DFT results

Mo2Y2C3 [C2/m]
functional: linear response in r2SCAN
electron-phonon coupling parameter λ_el-ph: 0.18

V5CuO12 [C2]
functional: r2SCAN+U with independent particles and r2SCAN+U's gap, at long wavelengths
independent-particle birefringence Δn in the long-wavelength limit: 0.367
n(0) (IPA): 2.62